Computed values

compound  symmetry  system  functional  remark  energy of substitution [eV]
MgSc4CdAl2  R-3m  In substituting for Mg, 1 in 4  optB88-vdW  doubtful: it includes the strain energy of another functional's geometry  -0.59